Within r²SCAN, the (010) facet of SrNi5As3 (space group Cmcm, orthorhombic) (NM calculation) is found to have an E_surf of 1.23 J/m2.

Within r²SCAN, Ti10Ge3As3 (space group P-62m, hexagonal) is found to have a magnetic moment per atom of 0.00 μB per atom.

The (010) surface of NiMnP2O7 (space group C2) was studied in r2SCAN+U, where its E_surf equals 0.91 J/m2.

The (10-11) surface of Pt2Si3 (space group P63/mmc) was studied in r²SCAN, where its E_surf equals 1.26 J/m2.